We ran r²SCAN on HSE06 geometries on substitutional Zn on the Ga site paired with substitutional Mn on the Ga site in gallium nitride (q = 0, S = 3/2, approximate Cs symmetry) and found that its total spin population on the Ga atoms is 0.12 electrons, its total spin population on the Mn atoms is 2.91 electrons, its total spin population on the N atoms is -0.03 electrons and its total spin population on the Zn atoms is 0.00 electrons.
When Si on Ga's site next to Si on Ga's site in zinc-blende GaP in F-43m (charge +1, spin 1/2, about C2v symmetry) is calculated with PBEsol on HSE06 geometries, the total spin population on the Ga atoms is 0.29 electrons, the total spin population on the P atoms is 0.44 electrons and the total spin population on the Si atoms is 0.28 electrons.
When substitutional Mo on the Ga site in monoclinic gallium oxide (S = 1/2 center of charge +2 and roughly Cs symmetry, on the Ga site coordinated by 6 O at 2.00 Å on average) is calculated with HSE06 hybrid DFT, the total spin population on the Ga atoms is 0.04 electrons, the total spin population on the Mo atoms is 0.82 electrons and the total spin population on the O atoms is 0.14 electrons.